DFT results

## orthorhombic As4 Ba2 Cu3 (Ibam)
r²SCAN results
worst-axis resistivity scaling figure of merit ρ0 × λ: 45.3 ×10⁻¹⁶ Ω m²

## orthorhombic Pt14 Rh1 Sb1 (Cmmm)
r²SCAN results
worst-axis resistivity scaling figure of merit ρ0 × λ: 8.30 ×10⁻¹⁶ Ω m²